At the r2SCAN on r2SCAN+rVV10 geometries level, a free-standing (111) slab of monoclinic (P21/c) ZrO2 with 8 cation layers (pristine surface) (remark: not checked against measurements) shows a γ_surf (mean of both faces) of 1.34 J/m^2, an excess energy over the monoclinic bulk crystal (space group P21/c) of 258.3 meV per cation and an absolute vacuum-level difference between the two surfaces of 0.00 eV.

According to PBEsol on r2SCAN+rVV10 geometries, a freestanding (010)-oriented Hf0.5Zr0.5O2 thin film 6 cation layers thick, cut from the ferroelectric orthorhombic Pca2_1 phase (2 H2O adsorbed for every 27 Å² of each face, alternately stacked Hf and Zr planes, polar direction parallel to c) (remark: the same calculation in r2SCAN+rVV10 missed its lab check) has a γ_surf (mean of both faces, relative to the crystal and free H2O at 0 K) of -0.14 J/m^2 and a total-energy change on adsorption per H2O added to the pristine slab (negative if stabilizing) of -1.616 eV.

According to r2SCAN on r2SCAN+rVV10 geometries, a free-standing (10-10) film of 12 cation layers cut from α (corundum, R-3c) Al2O3 (indexed on a 4.8 × 4.8 × 13.0 Å cell, with 2 × (O replaced by 2 F) on each face per 62 Å² cell) (remark: not checked against measurements) has a γ_surf (mean of both faces, relative to the crystal and free HF and H2O at 0 K) of 1.00 J/m^2, an energy relative to the bulk α (corundum, R-3c) phase and free HF and H2O at 0 K of 160.1 meV per cation, a ΔE_rxn per O exchanged for 2 F (clean-slab reference, HF consumed, H2O formed, negative if favored) of -2.691 eV and an absolute vacuum-level difference between the two surfaces of 0.72 eV.

According to RPBE//rev-vdW-DF2, the (3 2 1) surface plane of Mo (Im-3m, no. 229) (remark: not checked against measurements) has a γ_surf of 2.83 J/m^2. As measured, Mo (Im-3m) has a mean surface energy of 1.96 J/m² (solid at melting point).